Calculated properties

* trigonal N2H8CrF6 (space group P-3m1): r2SCAN+U+rVV10 shifted to the HSE06 gap onset of direct absorption at 1 per μm 4.94 eV, theoretical onset above band gap 1.78 eV, onset of direct absorption at 10 per μm 5.04 eV, direct absorption at 589 nm 0.00 per μm, efficiency of an ideal solar cell 0.5 μm thick by direct absorption 1.0 %
* ScAlSe3 (space group Pnma): r2SCAN+rVV10 shifted to the HSE06 gap theoretical onset above band gap 0.23 eV, onset of direct absorption at 10 per μm 3.00 eV, direct absorption at 589 nm 0.00 per μm, efficiency of an ideal solar cell 0.5 μm thick by direct absorption 6.0 %
* tetragonal ScYLa14 (space group P4/mmm): r2SCAN (remark: metallic, and in good metals electrons carry most of the heat) bulk over shear modulus 2.11, longitudinal sound speed 2.58 km/s, transverse sound speed 1.39 km/s, mean sound speed 1.55 km/s, Debye temperature 140 K, minimum lattice thermal conductivity 0.27 W/(m K)
* orthorhombic ZnNiCoY2 (space group Imm2): r2SCAN (remark: With all its spins parallel, the crystal lies 11 meV per spin above this order in r2SCAN, which is far less than in the model. So its spins don't follow the model, and none of these values can be relied on) mean spins with what they induce (Co) 0.83 μB
* monoclinic AlNi2Y4Ge4 (space group C2/m): r2SCAN elastic constant (C11) 177 GPa, elastic constant (C12) 75.4 GPa, elastic constant (C13) 36.1 GPa, elastic constant (C22) 183 GPa, elastic constant (C23) 58.8 GPa, elastic constant (C33) 185 GPa
* monoclinic plutonium tribromide (PuBr3) (space group C2/m): HSE06 theoretical least direct gap 2.84 eV
* rhombohedral AuY8Te4Se3 (space group R-3m): r2SCAN+rVV10 plasma frequency 2.68 eV, rms Fermi velocity 3.65 ×10⁵ m/s, resistivity times mean free path 27.6 ×10⁻¹⁶ Ω m², lowest plasma frequency 2.34 eV, highest plasma frequency 2.84 eV, resistivity times mean free path along best axis 24.8 ×10⁻¹⁶ Ω m²
* tetragonal Pt4IrNi4 (space group I4/mmm): r2SCAN interband ε2 (0.5 eV) 135, interband ε2 (0.75 eV) 91, interband ε2 (1 eV) 58, interband ε2 (1.25 eV) 44, interband ε2 (1.5 eV) 39, interband ε2 (2 eV) 28
* monoclinic C7H10N2 (space group P21/c): r2SCAN+SOC valence spin splitting 0.00 meV, valence spin splitting coefficient α 0.00 eV Å, conduction spin splitting 0.00 meV, conduction spin splitting coefficient α 0.00 eV Å
* C11H19N3O6 (space group P-1): HSE06 theoretical band gap 4.68 eV
* tetragonal PtRh (space group P4/mmm): r2SCAN absorption of a small sphere in water (400 to 700 nm) 7.7 μm²/μm³, absorption of a small sphere in water (700 to 1350 nm) 1.5 μm²/μm³
* Td-molybdenum ditelluride: r2SCAN+rVV10 (remark: metallic, and in good metals electrons carry most of the heat) bulk over shear modulus 2.58, longitudinal sound speed 2.84 km/s, transverse sound speed 1.43 km/s, mean sound speed 1.61 km/s, Debye temperature 161 K, minimum lattice thermal conductivity 0.36 W/(m K)